Calculations on GeLaNPd [P4/nmm, no. 129] with HSE06 yield a computed band gap of 0.00 eV. Calculations on the (010) surface of SrAu2Sn2 [P21/m] (9.2 Å film) with PBEsol (remark: doubtful: the cells may differ in a second way, such as a distortion that only some of them made, so their differences needn't come from the stated change) yield a surface energy of 0.72 J/m2. With r²SCAN+rVV10, we obtain for a Pb-for-Zr substitution (14-fold site) in zirconium aluminum nitride (Zr3AlN) [Cmcm, no. 63] (8.33% Pb doping) a density of states within about 0.4 eV of the Fermi level of 0.525 states/eV per atom. Calculations on the (100) facet of Nb4Mo intermetallic [I4/m, no. 87] (film 10.9 angstroms in thickness) with HISS yield a work function of 3.94 eV. Calculations on Ca2Mg3Ag intermetallic [P6_3/mmc, no. 194] with PET-OMat-S (machine-learned potential) (remark: without LO-TO splitting) yield a top optical phonon of 289 cm-1. With r2SCAN, we obtain for Nb2ZnAl3 intermetallic [P6_3/mmc, no. 194] a lattice constant a of 5.132 Å and a lattice constant c of 8.115 Å. Calculations on the (100) facet of magnesium cobalt germanide (MgCoGe) [P4/nmm, no. 129] (film 13.4 angstroms in thickness) with HSE06 (remark: doubtful: it includes the strain energy of another functional's geometry) yield a surface energy of 1.64 J/m2. With HSE06, we obtain for the (100) facet of Pb4Se3Te [Imm2, no. 44] (film 15.5 angstroms in thickness) an ionization energy of 4.54 eV. Calculations on Ba2TiSnO6 [Fm-3m] with PBEsol yield a volume of 13.3 Å³/atom. Calculations on calcium gold tin germanide (Ca3AuSn3Ge2) [P31m, no. 157] with r2SCAN yield a lattice constant a of 7.587 Å and a lattice constant c of 4.453 Å. Calculations on the (10-10) surface of AuRhO2 [P63/mmc] (13.3 Å film) with HISS+SOC yield a computed band gap of 1.46 eV. Calculations on CrSe2 [P-3m1] with mTASK yield a net moment of 0.77 μB/atom. Calculations on a neutral S antisite on the Pt site (site 4 of 5) in Pt5S4Se5Te [P3m1, no. 156] (45-atom host supercell, chemical potentials taken from the elemental phases) with PET-OMAD-S (machine-learned potential) (remark: doubtful: it includes the strain energy of another functional's geometry) yield a defect formation energy of 1.94 eV. Calculations on the (110) facet of indium tin selenide (InSn2Se4) [I-42d, no. 122] (film 7.0 angstroms in thickness) with MS-B86bl yield a density of states within about 0.2 eV of the Fermi level of 0.262 states/eV per atom. With r2SCAN, we obtain for Bi4CaCs4Mg2Sr [I-42m, no. 121] a mean electron mass of 0.14 m_e. Calculations on scandium aluminum indium selenide (Sc8Al3InSe4) [R-3m, no. 166] with r2SCAN yield a volume of 21.5 Å³/atom. With HSE06, we obtain for the (100) surface of MgSeO3 [Pnma] (11.8 Å film) a surface energy of 0.58 J/m2. With r2SCAN, we obtain for Zr2NbAu intermetallic [P4/mmm, no. 123] a density of states within about 0.4 eV of the Fermi level of 0.980 states/eV per atom. With r²SCAN-L, we obtain for AsNi2PRh2 [P4mm, no. 99] a computed band gap of 0.00 eV. Calculations on a neutral P vacancy defect (next to 6 Hf and 3 Rh) in hafnium rhodium phosphide (HfRhP) [P31m, no. 157] (supercell size: 27 atoms) with PBEsol yield a density of states within about 0.4 eV of the Fermi level of 0.553 states/eV per atom. Calculations on a Cu-for-Ni substitution (site 3 of 4) in MnFe2Ni3 intermetallic [P4/mmm, no. 123] (16.7% Cu doping) with PBEsol yield a lattice constant a of 2.452 Å, a lattice constant c of 21.46 Å, a mean distance from the doped site to its 12 nearest neighbours of 2.519 Å and a change in volume per atom of 0.914 %. With PBEsol, we obtain for the (100) facet of manganese aluminum boride (Mn3Al2B2) [Cmmm, no. 65] (film 7.1 angstroms in thickness) a surface energy of 3.09 J/m2. With v2-sregTM, we obtain for the (100) facet of Hf2WGa2 intermetallic [P4/mbm, no. 127] (film 6.9 angstroms in thickness) a work function of 3.92 eV. Calculations on the (10-10) facet of iridium platinum telluride (IrPtTe6) [R-3, no. 148] (film 9.4 angstroms in thickness) with PET-OMat-S (machine-learned potential) yield a surface energy of 0.45 J/m2. Calculations on TiMo3Se6Te2 [Imm2] with HSEsol yield a density of states within about 0.4 eV of the Fermi level of 0.315 states/eV per atom. Calculations on the (101) facet of Au2In intermetallic [I4/mcm, no. 140] (film 13.6 angstroms in thickness) with HSE06 yield a computed band gap of 0.00 eV. Calculations on a neutral I vacancy defect in AgC4NH3I [P-1, no. 2] (supercell size: 60 atoms) with r²SCAN+rVV10 yield a net spin moment of the cell of 1 μB and a largest spin moment on one atom of 0.056 μB. With optB88-vdW, we obtain for a Mn-for-Zn substitution (site 1 of 2) in magnesium zinc oxide (Mg2Zn3O5) [Cm, no. 8] (1 in every 9 substituted) a net spin moment of the cell of 5 μB and a largest spin moment on one atom of 4.366 μB. With PBEsol, we obtain for the (100) facet of ZrAu2Al2 intermetallic [P4/nmm, no. 129] (film 4.1 angstroms in thickness) a work function of 4.30 eV. With BEEF-vdW, we obtain for a neutral In antisite on the Au site (site 1 of 5) in Au12CuIn3 intermetallic [P4/mmm, no. 123] (supercell size: 32 atoms) (remark: doubtful) a density of states within about 0.4 eV of the Fermi level of 0.342 states/eV per atom. With HISS, we obtain for a neutral W vacancy defect (site 5 of 5) in tungsten chromium nitride (W5CrN6) [P3m1, no. 156] (supercell size: 48 atoms) a largest spin moment on one atom of 2.225 μB. Calculations on the (11-20) facet of IO6RhSr [P312, no. 149] (film 10.4 angstroms in thickness) with HSE06 yield a mean distance to the nearest neighbour of 1.923 Å, a distance between the film's outermost nuclei of 10.10 Å and a shortest distance between two atoms of 1.727 Å.